DFT results

1. Na2LiNi3O6 in P-1: r2SCAN+U shifted to the HSE06 gap calculated excess of the optical onset over the energy gap 0.21 eV, direct-transition absorption onset at α = 10 × 10⁴ cm⁻¹ 2.67 eV, α_direct at λ = 589 nm 0.00 per μm, ideal solar cell efficiency η (thickness L = 0.5 μm, direct absorption) 13.3 %
2. BaLaBi2Se6 in P2_1/c: r2SCAN shifted to the HSE06 gap + SOC calculated excess of the optical onset over the energy gap 0.53 eV, direct-transition absorption onset at α = 10 × 10⁴ cm⁻¹ 1.63 eV, α_direct at λ = 589 nm 33 per μm, ideal solar cell efficiency η (thickness L = 0.5 μm, direct absorption) 12.3 %
3. ordered GeSe0.875S0.125 in P-1: r2SCAN+rVV10 shifted to the HSE06 gap calculated excess of the optical onset over the energy gap 0.51 eV, direct-transition absorption onset at α = 10 × 10⁴ cm⁻¹ 2.19 eV, α_direct at λ = 589 nm 7.3 per μm, ideal solar cell efficiency η (thickness L = 0.5 μm, direct absorption) 20.6 %
4. PbCdGeO5 in C2/c: r2SCAN shifted to the HSE06 gap calculated excess of the optical onset over the energy gap 0.40 eV, direct-transition absorption onset at α = 10 × 10⁴ cm⁻¹ 3.60 eV, α_direct at λ = 589 nm 0.00 per μm, ideal solar cell efficiency η (thickness L = 0.5 μm, direct absorption) 7.8 %
5. KBiHgS3 in P2_1/m: r2SCAN shifted to the HSE06 gap + SOC calculated excess of the optical onset over the energy gap 0.13 eV, direct-transition absorption onset at α = 10 × 10⁴ cm⁻¹ 2.55 eV, α_direct at λ = 589 nm 2.5 per μm, ideal solar cell efficiency η (thickness L = 0.5 μm, direct absorption) 21.9 %
6. CsTlVCl6 in C2: r2SCAN+U+rVV10 shifted to the HSE06 gap calculated excess of the optical onset over the energy gap 0.02 eV, direct-transition absorption onset at α = 10 × 10⁴ cm⁻¹ 1.76 eV, α_direct at λ = 589 nm 9.6 per μm, ideal solar cell efficiency η (thickness L = 0.5 μm, direct absorption) 28.1 %
7. In(SH)S in Pmn2_1: r2SCAN shifted to the HSE06 gap calculated excess of the optical onset over the energy gap 0.22 eV, direct-transition absorption onset at α = 10 × 10⁴ cm⁻¹ 3.30 eV, α_direct at λ = 589 nm 0.91 per μm, ideal solar cell efficiency η (thickness L = 0.5 μm, direct absorption) 18.6 %
8. HgScBr3 in R-3: r2SCAN+rVV10 shifted to the HSE06 gap calculated excess of the optical onset over the energy gap 0.64 eV, direct-transition absorption onset at α = 10 × 10⁴ cm⁻¹ 4.12 eV, α_direct at λ = 589 nm 0.00 per μm, ideal solar cell efficiency η (thickness L = 0.5 μm, direct absorption) 9.2 %
9. TlBaFe2Br8 in P1: r2SCAN+U+rVV10 shifted to the HSE06 gap calculated excess of the optical onset over the energy gap 0.04 eV, direct-transition absorption onset at α = 10 × 10⁴ cm⁻¹ 3.15 eV, α_direct at λ = 589 nm 0.71 per μm, ideal solar cell efficiency η (thickness L = 0.5 μm, direct absorption) 20.0 %
10. RhSeBr in P2_1/m: r2SCAN+rVV10 shifted to the HSE06 gap calculated excess of the optical onset over the energy gap 0.12 eV, direct-transition absorption onset at α = 10 × 10⁴ cm⁻¹ 2.28 eV, α_direct at λ = 589 nm 7.1 per μm, ideal solar cell efficiency η (thickness L = 0.5 μm, direct absorption) 23.7 %
11. US2I2 in C2/m: r2SCAN+rVV10 shifted to the HSE06 gap calculated excess of the optical onset over the energy gap 0.06 eV, direct-transition absorption onset at α = 10 × 10⁴ cm⁻¹ 3.43 eV, α_direct at λ = 589 nm 0.00 per μm, ideal solar cell efficiency η (thickness L = 0.5 μm, direct absorption) 6.8 %
12. C12H24Br8Fe3N24 in P-3: r2SCAN+rVV10 shifted to the HSE06 gap calculated excess of the optical onset over the energy gap 0.34 eV, direct-transition absorption onset at α = 10 × 10⁴ cm⁻¹ 3.87 eV, α_direct at λ = 589 nm 0.00 per μm, ideal solar cell efficiency η (thickness L = 0.5 μm, direct absorption) 2.5 %
13. Li2MoO3 in C2/m: r2SCAN+U shifted to the HSE06 gap calculated excess of the optical onset over the energy gap 0.47 eV, direct-transition absorption onset at α = 10 × 10⁴ cm⁻¹ 3.74 eV, α_direct at λ = 589 nm 2.8 per μm, ideal solar cell efficiency η (thickness L = 0.5 μm, direct absorption) 14.7 %
14. Rb2KAgF5 in C2/m: r2SCAN shifted to the HSE06 gap calculated excess of the optical onset over the energy gap 0.59 eV, direct-transition absorption onset at α = 10 × 10⁴ cm⁻¹ 2.56 eV, α_direct at λ = 589 nm 0.037 per μm, ideal solar cell efficiency η (thickness L = 0.5 μm, direct absorption) 10.0 %
15. NiFeTeO6 in P42nm: r2SCAN+U shifted to the HSE06 gap calculated excess of the optical onset over the energy gap 0.05 eV, direct-transition absorption onset at α = 10 × 10⁴ cm⁻¹ 1.60 eV, α_direct at λ = 589 nm 51 per μm, ideal solar cell efficiency η (thickness L = 0.5 μm, direct absorption) 30.6 %
16. Li5MnN4 in Pmmn: r2SCAN shifted to the HSE06 gap calculated excess of the optical onset over the energy gap 0.18 eV, direct-transition absorption onset at α = 10 × 10⁴ cm⁻¹ 2.50 eV, α_direct at λ = 589 nm 0.17 per μm, ideal solar cell efficiency η (thickness L = 0.5 μm, direct absorption) 17.7 %